Calculated properties

| formula | case | functional | mean distance to the nearest neighbour [Å] | mean distance from the Cu site to its 8 nearest neighbours [Å] |
|---|---|---|---|---|
| MoSi2-type Hf2Cu | lattice parameters set to Hf2Pd values | DFT (PBE) | 2.879 | 2.879 |